{"compound": "CO adsorbed on bare Ge(111), with adatoms and rest atoms (2×2)", "system": "coverage 0.60 per nm², intact", "method": "HSE06-D3//r2SCAN+rVV10", "remark": "the same calculation in r2SCAN+rVV10 missed its lab check; at best metastable, as a reacted form is lower in r2SCAN+rVV10", "adsorption energy (negative if bound) [eV]": -0.23}
{"compound": "the gas-phase reaction Ru(acac)2(CO) + C6H5OH → RuH(OC6H5)(acac)2(CO)", "system": "second reactant: a molecular model of a phenolic hydroxyl; surface modeled: an oxidised carbon mask, or a resist; acac: acetylacetonate", "method": "transition-state theory with Eckart tunneling on ωB97M-V//ωB97X-D3(BJ)", "remark": "not checked against measurements; in ωB97M-V at 300 °C it's limited by the product's own Gibbs energy, so only an upper bound; a species has a lower, rearranged form; needs a change of spin, so may be far slower; a path in another spin may be far faster; the path may end in a higher isomer of the product; a species is a high-lying triplet, not what would really form", "log10 of the reaction probability per collision (100 °C, singlet path, high-pressure limit)": -29.9, "log10 of the reaction probability per collision (200 °C, singlet path, high-pressure limit)": -24.6, "log10 of the reaction probability per collision (300 °C, singlet path, high-pressure limit)": -21.1, "log10 of the reaction probability per collision (400 °C, singlet path, high-pressure limit)": -18.6}
{"compound": "amorphous multicomponent oxide with In, Ga and Zn cations in a mole ratio of 4:1:1", "system": "In atom (bonded to 6 O at 2.07 to 2.48 Å), no defects, quench #7", "method": "LAK on r2SCAN geometries", "remark": "such values missed their lab check, which had only other elements; a learned potential made the glass", "quadrupole coupling C_Q of ¹¹⁵In [MHz]": -245}
{"compound": "H-covered GaN(0001)", "system": "reaction AlCH3(g) + H* → AlH(CH3)* (insertion in a surface bond) at a surface Ga atom, H on three top atoms in four, 1.05 nm² cell", "method": "transition-state theory on HSE06-D3(BJ)//r2SCAN+rVV10", "remark": "not checked against measurements; a higher saddle may lie on the way; a lower path may exist", "log10 of the rate of crossing the barrier in s⁻¹ (from the gas at 1 Torr, per free site, 1100 °C)": 2.4, "log10 of the rate constant of crossing the barrier in s⁻¹ (from the adsorbed state, 700 °C)": -1.3, "log10 of the rate constant of crossing the barrier in s⁻¹ (from the adsorbed state, 900 °C)": 1.2, "log10 of the rate constant of crossing the barrier in s⁻¹ (from the adsorbed state, 1100 °C)": 2.9}
{"compound": "diamond cubic Si", "space_group": "Fd-3m", "system": "Bi on Si's site next to interstitial Cl, net spin 1 μB at charge +1 and 0 μB at charge 0", "method": "HISS", "remark": "it has rearranged away from the named sites; one charge is never the lowest (negative U); the pair isn't bound at some charges; such barriers missed their lab check, and real ones can be far lower", "Marcus capture barrier (electron capture at charge +1) [eV]": 0.58, "Marcus capture barrier (hole capture at charge 0) [eV]": 0.41}
{"compound": "hydroxylated monoclinic HfO2(-111), with 2.3 terminal OH and 2.3 bridging OH per nm²", "system": "reaction O-H* + Ru(EtCp)2 → O-Ru(EtCp)* + EtCpH (first ligand exchange), 1.31 nm² cell", "method": "r2SCAN+rVV10", "remark": "this method missed its lab check on barriers; the path ends above the lowest product, and the step's own rise may be far lower; the reference surface relaxed to a lower form", "overall barrier (largest rise from any state to a later one, desorption included) [eV]": 2.99}
{"compound": "diffusion of the interstitial N along the (114)[1-10] symmetric tilt grain boundary in C11b WSi2", "method": "PBEsol", "remark": "not checked against measurements", "migration barrier (along [1-10]) [eV]": 1.66, "migration barrier (along [22-1]) [eV]": 1.66, "migration barrier in the easiest direction minus the bulk's [eV]": 0.80, "migration barrier in the easiest direction minus the bulk's, plus the segregation energy [eV]": -1.44}
{"compound": "the intermediate in the aqueous oxidation of the Ge-Si bond of Ge(GeH3)(SiH3)(OH)-SiH3 (a cluster model of SiGe) by peracetic acid", "system": "3 further explicit waters, etchant at 1 mol/L, multistep oxidation; at this point: with the bond whole", "method": "ωB97M-V/SMD//B3LYP-D4", "Ge-Si Wiberg bond order (bond to the leaving group)": 0.86, "intrinsic atomic orbital charge on the central Ge [e]": 0.25, "intrinsic atomic orbital charge on the leaving Si [e]": 0.61}
{"compound": "corundum (alumina)", "system": "complex formed by substitutional Mg on the Al site and substitutional N on the O site, charge 0, spin 1, about C1 symmetry, nucleus: O with 4 Al at 1.85 to 2.01 Å, 2.63 Å from the atom with the most spin", "method": "r2SCAN on HSE06 geometries", "quadrupole coupling eQVzz/h of ¹⁷O [MHz]": 1.74, "net spin on the atom (in its Voronoi cell) [electrons]": 0.053}
{"compound": "GaAs:Hf (F-43m, [Hf] = 1.4×10²¹ cm⁻³, 6.25% of the Ga sublattice)", "system": "periodically repeated neutral dopants, lattice constants fixed at the undoped r2SCAN values, no SOC", "method": "r²SCAN", "remark": "not checked against measurements", "mean energy of the lowest minority-spin Hf d level in the conduction band (above the valence band edge) [eV]": 2.17, "bottom of the lowest minority-spin Hf d level in the conduction band (above the valence band edge) [eV]": 1.64, "top of the lowest minority-spin Hf d level in the conduction band (above the valence band edge) [eV]": 2.94, "filling of the lowest minority-spin Hf d level in the conduction band [%]": 0.0, "share on Hf of the lowest minority-spin Hf d level in the conduction band [%]": 40}
{"compound": "NiSi (nickel monosilicide)", "space_group": "Pnma", "system": "MnP prototype, b < a < c setting, negative hydrostatic pressure", "method": "r²SCAN", "remark": "past the first instability in r2SCAN", "strain energy (at 8% mean linear strain) [meV/atom]": 287.3, "strain energy (at 10% mean linear strain) [meV/atom]": 416.2, "strain energy (at 12% mean linear strain) [meV/atom]": 532.6}
{"compound": "the gas-phase dissociation Si(CH2SiMe3)Cl3 → SiCl3 + CH2SiMe3", "method": "CCSD(T)//ωB97X-D3(BJ)", "remark": "not checked against measurements", "bond dissociation energy at 0 K [eV]": 4.10}